Computed values

Task: estimate the PBEsol result for Sn substituting for Bi in KBiF6 in P42/mcm (1 in 4).
Answer: lattice parameter a 5.413 Å, unit-cell parameter c 9.679 Å, average bond length at the dopant site (6 nearest neighbors) 1.987 Å and relative change in volume per atom -0.662 %

Q: What does LDA give for Mg2PtO4 in Imma?
A: The lattice parameter a is 5.868 Å, the cell length b is 6.101 Å and the unit-cell parameter c is 8.418 Å.

Task: estimate the PBEsol result for InScCdO4 in R3m.
Answer: lattice parameter a 6.896 Å and unit-cell parameter c 27.78 Å

Q: What does rev-vdW-DF2 give for Se-site As in PbSnSSe in P3m1 (1 in 9)?
A: The lattice parameter a is 4.096 Å, the unit-cell parameter c is 7.585 Å, the average bond length at the dopant site (3 nearest neighbors) is 2.812 Å and the relative change in volume per atom is -1.549 %.

Q: What does r2SCAN give for ZnGeN2 in P3m1?
A: The lattice parameter a is 3.175 Å and the unit-cell parameter c is 5.303 Å.

Task: estimate the r2SCAN result for Sn substituting for Mo in TiMoN2 in P-6m2 (12.5% Sn).
Answer: lattice parameter a 3.542 Å, unit-cell parameter c 4.279 Å, average bond length at the dopant site (5 nearest neighbors) 2.087 Å and relative change in volume per atom 1.982 %

Q: What does PBE+D3(BJ) give for ordered GaSe0.5S0.5 in R3m?
A: The lattice parameter a is 3.704 Å, the unit-cell parameter c is 23.43 Å, the density is 4.482 g/cc, the mean nearest-neighbour distance is 2.419 Å and the mean spacing of neighbouring layers is 7.811 Å.

Q: What does PBEsol give for B-type Sc2O3 in C2/m?
A: The lattice parameter a is 13.15 Å, the cell length b is 3.179 Å, the unit-cell parameter c is 7.961 Å, the density is 4.199 g/cc, the mean nearest-neighbour distance is 2.063 Å and the angle between the a and c axes of the conventional cell is 100.6 °.
Experiment gives it a density of 4.163 g/cm³ (monoclinic).

Q: What does PBEsol give for In6PSb5 in Pm?
A: The lattice parameter a is 7.866 Å, the cell length b is 4.534 Å and the unit-cell parameter c is 11.10 Å.

Q: What does PBEsol give for Ga-site Sn in LiGaTe2 in R3m (1 in 7)?
A: The lattice parameter a is 4.402 Å, the unit-cell parameter c is 21.25 Å, the average bond length at the dopant site (4 nearest neighbors) is 2.931 Å and the relative change in volume per atom is 2.069 %.

Task: estimate the PBEsol result for 4H-Au in P63/mmc.
Answer: lattice parameter a 2.866 Å, unit-cell parameter c 9.555 Å, density 19.25 g/cc, mean nearest-neighbour distance 2.866 Å and minimum atomic pair distance r_min 2.866 Å
In experiments on Au (fcc, Fm-3m), the density is 19.32 g/cm³ (273 K).

Q: What does PBEsol give for Bi substituting for Ge (next to 5 Ge and 5 W) in WGeSi in Amm2 (1 in 8)?
A: The lattice parameter a is 3.279 Å, the cell length b is 6.587 Å, the unit-cell parameter c is 16.25 Å, the average bond length at the dopant site (10 nearest neighbors) is 2.809 Å and the relative change in volume per atom is 3.447 %.

Q: What does PBE give for vacancy-ordered double perovskite Cs2HfCl6?
A: The lattice parameter a is 10.72 Å.
Experiment gives it a = 10.395 Å (K2PtCl6 type).

Q: What does PBE+D3(BJ) give for MoSeTe in Pm?
A: The lattice parameter a is 6.077 Å, the cell length b is 3.351 Å, the unit-cell parameter c is 13.15 Å, the density is 7.517 g/cc, the mean nearest-neighbour distance is 2.617 Å and the angle between the a and c axes of the conventional cell is 93.60 °.

Task: estimate the PBE result for Cd substituting for Ga (site 2 of 2) in InGa2Al3Sb6 in P3m1 (1 in 6).
Answer: lattice parameter a 4.459 Å, unit-cell parameter c 21.84 Å, average bond length at the dopant site (4 nearest neighbors) 2.813 Å and relative change in volume per atom 0.426 %

Task: estimate the PBEsol result for ordered Ta0.5Nb0.5P in P-6m2.
Answer: lattice parameter a 3.287 Å, unit-cell parameter c 6.639 Å, density 8.976 g/cc, mean nearest-neighbour distance 2.521 Å and minimum atomic pair distance r_min 2.520 Å